Calculated properties

ordered Cd0.5Hg0.5S (space group P-4m2, #115), pressurized to 2 GPa
functional: r2SCAN-L
average volume per atom: 25.3 Å3/atom

CaRh2GeP (space group I4mm)
functional: HSE06 hybrid DFT
average volume per atom: 16.6 Å3/atom